Formula & Case & Functional & Remark & Result \\
\hline
amorphous Si3N4, surface groups: 4.3 NH2/nm² + 4.3 NH/nm² & reaction N-H* + MoCl5 → N-MoCl4* + HCl at a full inhibitor layer of phenol (bound by phenol → C6H5O* + H*; 1.7 per nm²), less one molecule per cell,, 1.16 nm² cell & HSE06-D3(BJ)//r2SCAN+rVV10 & not checked against measurements; its edge-sharing tetrahedra may be unusually reactive; one patch of a glass that a learned potential made; the slab has a lower form & ETS relative to the separated reactants -1.18 eV; shift of the transition-state energy by the inhibitor, inhibited less uninhibited surface, each at its best site 0.09 eV; reaction energy to the adsorbed products, relative to the separated reactants -1.59 eV; overall reaction energy, separated reactants to separated products -1.26 eV \\
amorphous HfO2 with 6.7 OH/nm² & reaction O-[C3H9Si]* + GaMe3 → O-GaMe2* + [C3H9Si]Me (GaMe3 = trimethylgallium) at a full inhibitor layer of (dimethylamino)trimethylsilane (bound by SiMe3(NMe2) + H* → SiC3H9* + C2H7N; 2.5 per nm²), 1.19 nm² cell & rev-vdW-DF2//r2SCAN+rVV10 & not checked against measurements; one patch of a glass that a learned potential made & ETS relative to the separated reactants 1.87 eV; Ea from the adsorbed state 2.28 eV; reaction energy to the adsorbed products, relative to the separated reactants -0.27 eV; overall reaction energy, separated reactants to separated products 0.17 eV \\
clean (111) surface of copper & reaction [C4H9S]* + Ru(chd)(CO)3 → [C4H9S]Ru(chd)(CO)2* + CO (Ru(chd)(CO)3 = tricarbonyl(1,3-cyclohexadiene)ruthenium) at a full inhibitor layer of butanethiol (bound by BuSH → C4H9S* + ½ H2; 6.1 per nm²), less one molecule per cell,, 1.48 nm² cell & r2SCAN+rVV10 & not checked against measurements; from a constrained structure, not a true saddle & ETS relative to the separated reactants 2.57 eV; Ea from the adsorbed state 3.17 eV \\
a-MoO3 with 4.1 OH/nm² (Mo native oxide model) & reaction O-[C4H12NSi]* + MoCl5 → O-MoCl4* + [C4H12NSi]Cl at a full inhibitor layer of bis(dimethylamino)dimethylsilane (bound by SiMe2(NMe2)2 + H* → SiC4H12N* + C2H7N; 2.0 per nm²), less one molecule per cell,, 1.46 nm² cell & HSE06-D3(BJ)//r2SCAN+rVV10 & not checked against measurements; an unconfirmed saddle; one patch of a glass that a learned potential made & ETS relative to the separated reactants 0.23 eV; Ea from the adsorbed state 1.66 eV \\
bare TiN(100) & reaction [C3H7O]* + MoO2Cl2 → Cl* + [C3H7O]MoO2Cl at a full inhibitor layer of isopropanol (bound by iPrOH → C3H7O* + ½ H2; 5.0 per nm²), less one molecule per cell,, 1.78 nm² cell & r2SCAN+rVV10 & not checked against measurements & ETS relative to the separated reactants -1.38 eV; Ea from the adsorbed state 0.64 eV; overall reaction energy, separated reactants to separated products -0.04 eV \\
hydroxylated (0001) surface of hexagonal La2O3 with 10.0 OH groups per nm² & reaction O-H* + HfCl4 → O-HfCl3* + HCl at a full inhibitor layer of aniline (bound by aniline + OH* → C6H6N* + H2O; 3.3 per nm²), less one molecule per cell,, 1.20 nm² cell & rev-vdW-DF2//r2SCAN+rVV10 & not checked against measurements; from a constrained structure, not a true saddle; the slab has a lower form; the surface has many forms, and lower ones may exist; the true top may be higher & ETS relative to the separated reactants -0.89 eV; Ea from the adsorbed state 0.59 eV; shift of the transition-state energy by the inhibitor, inhibited less uninhibited surface, each at its best site 1.20 eV \\
clean (110) surface of molybdenum & reaction MoCl5 → MoCl4* + Cl* at a full inhibitor layer of butyltrihydroxysilane (bound by Si(nBu)(OH)3 → SiC4H11O3* + ½ H2; 5.2 per nm²), 1.54 nm² cell & rev-vdW-DF2//r2SCAN+rVV10 & not checked against measurements; includes a rearrangement of the surface; the inhibitors move aside, over an unknown barrier; the reference layer relaxed to a lower form; the top may be a constrained point on the way into the layer & ETS relative to the separated reactants 2.14 eV \\
hydroxylated rutile SnO2(110), with 4.7 terminal OH and 4.7 bridging OH per nm² & reaction O-H* + Ru(tmm)(CO)3 → O-Ru(CO)3(tmm·H)* (Ru(tmm)(CO)3 = tricarbonyl(trimethylenemethane)ruthenium) at a full inhibitor layer of (dimethylamino)trimethylsilane (bound by SiMe3(NMe2) + H* → SiC3H9* + C2H7N; 2.3 per nm²), 1.29 nm² cell & rev-vdW-DF2//r2SCAN+rVV10 & not checked against measurements; from a constrained structure, not a true saddle; other bonds change too; sensitive to the slab's thickness & ETS relative to the separated reactants 3.38 eV; Ea from the adsorbed state 3.72 eV; shift of the transition-state energy by the inhibitor, inhibited less uninhibited surface, each at its best site 2.65 eV \\
clean (0001) surface of ruthenium & reaction Hf(MeCp)2Me2 → HfC7H10* + C6H7* + CH3* (in which further bonds part too; Hf(MeCp)2Me2 = dimethylbis(methylcyclopentadienyl)hafnium), 1.57 nm² cell & optB88-vdW//r2SCAN+rVV10 & r2SCAN+rVV10 missed its lab check on barriers; a higher saddle may lie on the way; a lower path may exist; other bonds change too; the saddle may be that of another motion & ETS relative to the separated reactants -2.03 eV \\
clean (110) surface of tungsten & reaction [C4H9S]* + Mo(cht)(CO)3 → [C4H9S]Mo(cht)(CO)2* + CO (Mo(cht)(CO)3 = tricarbonyl(cycloheptatriene)molybdenum) at a full inhibitor layer of butanethiol (bound by BuSH → C4H9S* + ½ H2; 6.1 per nm²), 1.48 nm² cell & optB88-vdW//r2SCAN+rVV10 & not checked against measurements; from a constrained structure, not a true saddle & ETS relative to the separated reactants 7.65 eV \\
Si0.5Ge0.5(100)-(2×1) with the dangling bond of each dimer atom saturated by one H & reaction Ge-H* + MoOCl4 → Ge-Cl* + MoHOCl3, 1.22 nm² cell & rev-vdW-DF2//r2SCAN+rVV10 & r2SCAN+rVV10 missed its lab check on barriers; one random arrangement of the alloy & ETS relative to the separated reactants -0.07 eV \\
clean (0001) surface of cobalt & reaction [C4H7O]* + MoO2Cl2 → Cl* + [C4H7O]MoO2Cl* at a full inhibitor layer of butanal (bound by butanal → C4H7O* + ½ H2; 6.1 per nm²), less one molecule per cell,, 1.47 nm² cell & optB88-vdW//r2SCAN+rVV10 & not checked against measurements; the reference layer relaxed to a lower form; the top may be a constrained point on the way into the layer & ETS relative to the separated reactants -0.48 eV \\
clean (111) surface of platinum & reaction [C4H9S]* + MoCl5 → Cl* + [C4H9S]MoCl4 at a full inhibitor layer of butanethiol (bound by BuSH → C4H9S* + ½ H2; 5.4 per nm²), 1.67 nm² cell & optB88-vdW//r2SCAN+rVV10 & not checked against measurements; a lower path may exist; the top may be a constrained point on the way into the layer & ETS relative to the separated reactants 1.06 eV \\
amorphous Al2O3 with 7.2 OH/nm² & reaction O-H* + MoO2(acac)2 → O-MoO2(acac)* + Hacac (MoO2(acac)2 = bis(acetylacetonato)dioxomolybdenum) at a full inhibitor layer of (dimethylamino)trimethylsilane (bound by SiMe3(NMe2) + H* → SiC3H9* + C2H7N; 2.7 per nm²), less one molecule per cell,, 1.11 nm² cell & HSE06-D3(BJ)//r2SCAN+rVV10 & not checked against measurements; one patch of a glass that a learned potential made; the slab has a lower form & ETS relative to the separated reactants -0.67 eV; reaction energy to the adsorbed products, relative to the separated reactants -1.85 eV; overall reaction energy, separated reactants to separated products -1.03 eV \\
amorphous SiO2 with 4.1 OH/nm² & reaction O-[C3H9Si]* + Co(iPr-amd)2 → O-Co(iPr-amd)* + [C3H9Si]iPr-amd (Co(iPr-amd)2 = bis(N,N'-diisopropylacetamidinato)cobalt) at a full inhibitor layer of (dimethylamino)trimethylsilane (bound by SiMe3(NMe2) + H* → SiC3H9* + C2H7N; 2.8 per nm²), 1.45 nm² cell & HSE06-D3(BJ)//r2SCAN+rVV10 & not checked against measurements; a higher saddle may lie on the way; from a constrained structure, not a true saddle; one patch of a glass that a learned potential made; the slab has a lower form & ETS relative to the separated reactants 2.22 eV; Ea from the adsorbed state 3.08 eV \\
wurtzite CoO(0001) with 5.7 bridging OH per nm² (a model of native cobalt oxide) & reaction Ru(tmm)(CO)3 → C7H5O3Ru* + H* (by C-H scission, and then H2O leaves to the gas; Ru(tmm)(CO)3 = tricarbonyl(trimethylenemethane)ruthenium) at a full inhibitor layer of 3-hexyne (bound by hexyne + H* → C6H11*; 2.8 per nm²), 1.40 nm² cell & r2SCAN+rVV10 & not checked against measurements; an unconfirmed saddle & ETS relative to the separated reactants 2.26 eV; Ea from the adsorbed state 2.66 eV; shift of the transition-state energy by the inhibitor, inhibited less uninhibited surface, each at its best site 2.03 eV \\